Calculated properties

Task: estimate the r2SCAN+rVV10 result for a randomly substituted solid solution of AlSbAs (As content 89.1%) [F-43m].
Answer: heat of formation -0.6 eV per atom

Task: estimate the r2SCAN with HSE06 band edges result for a vacancy on the O sublattice (VO) in MgGa4O7 [C2/c] (site 4e at 0 0.45 0.25, in the growth that favours it most) (remark: further charges may be stable).
Answer: formation energy (EF = Eg/2) 0.10 eV